Simulation summary

* LaAlS3 (P21/c): DFT-r2SCAN E_f -1.83 eV per atom
* ZrRb₂CsCl₈ (P2/m): r2SCAN+rVV10 E_f -2.14 eV per atom
* V2Ir3Al (P4/mmm): DFT-r2SCAN E_f -0.72 eV per atom
* Ga₅Ta₂ (P4/mbm): DFT-r2SCAN E_f -0.22 eV per atom